r2SCAN gives a neutral vacancy on the Ga sublattice (site 1 of 3) in intermetallic Ba₂Pd₃Ga₄Sn [C222, No. 21] (30-atom cell) a mean radial shift ⟨Δr⟩ of the defect's first neighbours (negative if inward) of 0.107 Å and a largest displacement magnitude among host-lattice atoms of 0.186 Å.
r2SCAN predicts that a neutral vacancy on the Hf sublattice (site 2 of 2) in barium hafnium sulfide (BaHf₄S₈) [R3̄m, No. 166] (26-atom cell) has a mean radial shift ⟨Δr⟩ of the defect's first neighbours (negative if inward) of 0.040 Å and a largest displacement magnitude among host-lattice atoms of 0.324 Å.
r2SCAN predicts that a neutral Al antisite on the Fe site in intermetallic FeGaAl [I4mm, No. 107] (27-atom cell) (remark: doubtful) has a mean radial shift ⟨Δr⟩ of the defect's first neighbours (negative if inward) of 0.069 Å and a largest displacement magnitude among host-lattice atoms of 0.073 Å.
r2SCAN gives a neutral vacancy on the O sublattice (site 2 of 6) in lanthanum lutetium oxide (La₃LuO₆) [Pm, No. 6] (30-atom cell) a mean radial shift ⟨Δr⟩ of the defect's first neighbours (negative if inward) of 0.006 Å and a largest displacement magnitude among host-lattice atoms of 0.462 Å.
r2SCAN predicts that a neutral vacancy on the Y sublattice in yttrium aluminum silicide (YAlSi) [I4₁md, No. 109] (30-atom cell) has a mean radial shift ⟨Δr⟩ of the defect's first neighbours (negative if inward) of -0.113 Å and a largest displacement magnitude among host-lattice atoms of 0.368 Å.
r2SCAN predicts that a neutral O vacancy (site 2 of 4) in Mg3Zn4O7 [C2] (28-atom cell) has a mean radial shift ⟨Δr⟩ of the defect's first neighbours (negative if inward) of -0.153 Å and a largest displacement magnitude among host-lattice atoms of 0.240 Å.
PBEsol predicts that a neutral Ca antisite on the Ga site (8-fold site) in intermetallic CaIrGa₃ [I4mm, No. 107] (25-atom cell) has a mean radial shift ⟨Δr⟩ of the defect's first neighbours (negative if inward) of 0.098 Å and a largest displacement magnitude among host-lattice atoms of 0.248 Å.
r2SCAN predicts that a neutral Y vacancy in Y2ScN3 [Cmc21] (36-atom cell) has a mean radial shift ⟨Δr⟩ of the defect's first neighbours (negative if inward) of 0.220 Å and a largest displacement magnitude among host-lattice atoms of 0.318 Å.
r2SCAN predicts that a neutral Hf antisite on the Mo site in hafnium molybdenum antimonide (HfMoSb) [I4/mmm, No. 139] (30-atom cell) has a mean radial shift ⟨Δr⟩ of the defect's first neighbours (negative if inward) of 0.056 Å and a largest displacement magnitude among host-lattice atoms of 0.146 Å.
PBEsol gives a neutral Mg vacancy in MgCe2Si2 [P4/mbm] (30-atom cell) a mean radial shift ⟨Δr⟩ of the defect's first neighbours (negative if inward) of 0.063 Å and a largest displacement magnitude among host-lattice atoms of 0.087 Å.
r2SCAN gives a neutral vacancy on the Zn sublattice (site 3 of 4) in Zn₇Se₆Te [Imm2, No. 44] (28-atom cell) a mean radial shift ⟨Δr⟩ of the defect's first neighbours (negative if inward) of -0.151 Å and a largest displacement magnitude among host-lattice atoms of 0.164 Å.
r2SCAN predicts that a neutral vacancy on the Pt sublattice in intermetallic La₂RhPtZn₄ [Amm2, No. 38] (32-atom cell) has a mean radial shift ⟨Δr⟩ of the defect's first neighbours (negative if inward) of -0.057 Å and a largest displacement magnitude among host-lattice atoms of 0.196 Å.